Calculated properties

Q: What does r²SCAN give for Fe2PtPd (P4/mmm) (-3% biaxial strain in the (100) plane, other dimensions held)?
A: The net magnetization is 1.69 μ_B/atom.